First-principles data

formula & symmetry & functional & mean distance from the Te site to its 4 nearest neighbours [Å] \\
\hline
Zn$_2$Cd$_3$MgTe$_6$ & Cm, No. 8 & hybrid DFT (HSE06) & 2.777 \\